Simulation summary

With HSE06-D3(BJ)//r2SCAN+rVV10, we obtain for the reaction Sn* + 4 F* + 2 H(Me2amd)(g) → Sn vacancy + SnF2(Me2amd)2(g) + 2 HF(g) (Me2amd = N,N'-dimethylacetamidinate) at a top Sn atom (originally bonded to 5 O and 1 F) on fluorinated rutile SnO2(110), with 9.3 F per nm² (1.29 nm² cell) (remark: r2SCAN+rVV10 missed its lab check on which materials etch; sensitive to the slab's thickness) an overall reaction energy per atom removed of 4.91 eV.
With DFT-r2SCAN, we obtain for the Si-O pair (Si_{C}–O_{i}) in 4H-SiC in #186 (cubic-like C lattice site (k), N↑ − N↓ = 0 at charge +2 and 1 at charge +1 (moments in μB), local-minimum but not lowest-energy structure at charge +2) (remark: one charge is never the lowest (negative U); this method missed its lab check) a (2+/+) level relative to the valence band maximum of 0.98 eV and a (2+/+) level's depth below the conduction band minimum of 1.63 eV.
Calculations on a vanadium-on-Si substitution in beta-Si3N4 (charge -2, spin 3/2, about Cs symmetry, nucleus: Si with 4 N at 1.64 to 1.77 Å, 2.98 Å from the atom with the most spin) with DD-PBE0 on HSE06 geometries yield a net spin within the atom's Voronoi cell of 0.006 electrons.
With r2SCAN+rVV10 with HSE06 band edges, we obtain for a C-on-Sb substitution (CSb) in BiSbTe3 in #10 (ordered alloy) (remark: an unsure finite-size correction; a charge may not be stable; this method missed its lab check on levels) a zero-phonon line energy E_ZPL for capture of a hole by the defect with charge -1 of 0.41 eV.